First-principles data

We ran HSE06 on the (Bi$_{Si}$ + Zn$_{Si}$) complex in Si (charge 0, spin 1/2, about Cs symmetry, nucleus: Bi with 3 Si at 2.61 to 2.63 Å and 1 Zn at 2.66 Å, part of the defect, 3.82 Å from the atom with the most spin) (remark: probably depends on the cell's size; rough, as it's sensitive to the k-mesh; the isotropic part lacks core polarization) and found that its A$_{iso}$(²⁰⁹Bi) is -78.3 MHz and its anisotropic ²⁰⁹Bi hyperfine constant b (A∥ = a + 2b) is 9.07 MHz.